r2SCAN, for the best-conducting or the mean polarisation run on hexagonal HfN [No. 194], wavelength: 1000, thickness: 10 finished: photon energy at which transitions between bands give an ε2 of 1 for the best-conducting or the mean polarisation = 0.35 eV
AMSET without the carriers' screening of phonons (r2SCAN's bands fitted to HSE06's, with spin-orbit coupling) run on LiCu2VO4 [I-42m], temperature: 600, bands: hse06, carriers: holes, doping: 19 finished: Seebeck coefficient with 10¹⁹ holes per cm³ at 600 K by AMSET = 600 μV/K, peak power factor with holes at 600 K by AMSET = 4.1 μW/(cm K²), peak power factor with holes at 600 K by AMSET along the best axis = 5.5 μW/(cm K²), ratio of the best axis's peak power factor with holes at 600 K by AMSET to the worst axis's at that doping = 1.6, peak figure of merit with holes at 600 K for an assumed lattice = 0.23